When the (100) surface of Y2Pd2Ga in P4/mbm (11.2 Å film) is calculated with r²SCAN+D3(BJ)-ATM (remark: doubtful: it includes the strain energy of another functional's geometry), the E_surf is 1.56 J m⁻².
When a neutral Y vacancy defect in Ir₃VY₂ in No. 166 (calculated in a cell of 24 atoms) is calculated with r2SCAN, the average displacement of first-nearest-neighbor atoms away from the defect site is -0.043 Å and the maximum host-atom displacement Δr_max is 0.614 Å.
When the Mo₆W₃NbTa₂(001) surface in No. 71 (20.1 Å thick film) is calculated with PBEsol, the E_surf is 3.24 J m⁻².
When Sc3ZrPd12 in P4/mmm is calculated with r2SCAN, the density of states within about 0.4 eV of the Fermi energy is 0.528 states/eV per atom.